{"formula": "a free-standing (110) film of 6 cation layers cut from tetragonal (P42/nmc) Hf0.5Zr0.5O2", "case": "indexed on a 3.6 × 3.6 × 5.2 Å cell, Hf and Zr in alternate planes, with 2 HF taken up on each face per 26 Å² cell", "xc": "one-shot HSE06 on r²SCAN+rVV10 orbitals and geometries", "remark": "not checked against measurements; it may have no barrier to the lower form; only metastable", "surface formation energy (mean of both faces, relative to the crystal and free HF at 0 K) [J/m^2]": -0.9, "E_rel w.r.t. monoclinic P21/c bulk and HF(g) at 0 K [meV per cation]": -129.9, "total-energy change on adsorption per HF added to the pristine slab (negative if stabilizing) [eV]": -2.251}
{"formula": "a free-standing (100) film of 6 cation layers cut from antipolar orthorhombic (Pbca) ZrO2", "case": "indexed on a 10.1 × 5.3 × 5.1 Å cell, 1×2 cell, bare", "xc": "LDA on r²SCAN+rVV10 geometries", "remark": "not checked against measurements", "surface formation energy (mean of both faces) [J/m^2]": 1.9, "relative energy with the bulk monoclinic (P21/c) phase set to zero [meV per cation]": 568.9, "parent bulk phase energy with the monoclinic (P21/c) bulk set to zero [meV per cation]": 26.4, "magnitude of the vacuum-level step across the film [eV]": 0.00}